First-principles data

[DFT (PBEsol)] orthorhombic Si5V6 [No. 72], (121) facet: work function Φ = 4.26 eV
[DFT (r2SCAN)] westerveldite (AsFe), (210) facet: work function Φ = 4.67 eV
[r2SCAN+rVV10] alpha-ThC2 [C2/c], (10-1) surface: work function Φ = 2.32 eV [experiment: ThC2 (C2/c): work function = 3.5 eV (Richardson constant about 550 A/cm2K2)]
[DFT (r2SCAN)] cubic Al8Fe5 [No. 217], (110) facet: work function Φ = 4.37 eV